r2SCAN meta-GGA gives MgMnHfS4 [Imma] a ΔHf of -1.53 eV/atom.
r2SCAN+rVV10 gives (H3O)BF4 [P-1] a magnitude of CQ(O) of 9.08 MHz and a highest nuclear quadrupole resonance frequency of oxygen of 2.72 MHz.
r2SCAN meta-GGA predicts that ordered ZrSb0.5As0.25P0.25 [P-3m1] has a calculated bandgap energy of 0.00 eV.
r2SCAN meta-GGA predicts that Sc2Ag3 [I4/mmm] has a mean atomic volume of 19.1 A^3/atom.
r2SCAN+U predicts that CaCr(CO3)2 [P-1] has a Pugh's ratio B/G of 2.37, a longitudinal sound velocity vL of 6.48 km/s, a speed of sound (transverse waves) of 3.37 km/s, an average sound velocity of 3.77 km/s, a Debye temp. of 501 K and a κL,min of 1.5 W/m·K.
r2SCAN meta-GGA predicts that Zr2In3 [P4/m] has a number of electrons in occupied 4d states per Zr atom of 3.2, an EF-referenced center of mass of the occupied Zr 4d partial DOS of -1.65 eV, a number of electrons in occupied 5s states per In atom of 1.1, an EF-referenced center of mass of the occupied In 5s partial DOS of -5.95 eV, a number of electrons in occupied 5p states per In atom of 2.1 and an EF-referenced center of mass of the occupied In 5p partial DOS of -3.03 eV.
r2SCAN meta-GGA predicts that NaSrAlF6 [Pna2_1] has a mean Na Bader volume of 7.8 Å3, a mean Sr Bader volume of 16.6 Å3, a mean Al Bader volume of 3.0 Å3 and a mean F Bader volume of 14.2 Å3.
r2SCAN meta-GGA gives V2Ni3Pd2 [C2/m] a relative change in magnetic moment per unit volumetric strain, (dM/M)/(dV/V) of 4.69 and a B of 210 GPa.
r2SCAN+rVV10 predicts that ordered Rb0.5Li0.5GeCl3 [C2/c] has a ΔHf of -1.44 eV/atom.
r2SCAN meta-GGA predicts that Ba2RhPd3Ge4 [P-4m2] has a mean Ba Bader volume of 24.5 Å3, a mean Rh Bader volume of 20.9 Å3, a mean Pd Bader volume of 21.4 Å3 and a mean Ge Bader volume of 18.9 Å3.
r2SCAN meta-GGA predicts that Ge12Si17P3 [P1] has an average partial charge on germanium by Bader partitioning of -0.14 e, an average partial charge on silicon by Bader partitioning of 0.31 e and an average partial charge on phosphorus by Bader partitioning of -1.21 e.
r2SCAN meta-GGA gives SrTiNbIr2 [I-4m2] an elastic constant C11 of 198 GPa, an elastic constant C12 of 123 GPa, an elastic constant C13 of 102 GPa, an elastic constant C33 of 189 GPa, an elastic constant C44 of 43.0 GPa and an elastic constant C66 of 67.6 GPa.